BiSbTe3 (space group #160), Sb_Bi (q = 0), 35-atom host supercell, chemical potentials taken from the elemental phases | PBE+D3(BJ) | defect formation enthalpy ΔH_f: 0.26 eV
In2S4Zn (space group #227), In_Zn (q = 0), 28-atom host supercell, chemical potentials taken from the elemental phases | SevenNet-0+D3(BJ) (machine-learned potential) | defect formation enthalpy ΔH_f: 0.54 eV
GaAlAs2 (space group P3m1), neutral Al interstitial, under -0.8% of biaxial strain in the (0001) plane, 36-atom cell, from the pure elements | MACE-MPA-0 (machine-learned potential) | defect formation enthalpy ΔH_f: 1.50 eV
Y3InP4 (space group Pm-3m), neutral P vacancy (next to 2 In and 4 Y), 32-atom cell, from the pure elements | optB88-vdW (remark: doubtful: it includes the strain energy of another functional's geometry) | defect formation enthalpy ΔH_f: 1.86 eV